DFT results

Crystal & Space group & Functional & Average volume per atom [Å³ per atom] \\
\hline
Fe3Ni & Cmmm & r²SCAN & 11.5 \\